Computed values

product complex of the gas-phase silylation Rh(EtCp)(cod) + SiH4 → Rh(SiH3)(cod) + EtCpH, singlet; EtCpH: 1-ethylcyclopentadiene, cod: 1,5-cyclooctadiene by ωB97M-V//ωB97X-D3(BJ) (remark: not checked against measurements) -> relative enthalpy ΔH at 298 K (isolated reactants taken as zero) 33.7 kJ/mol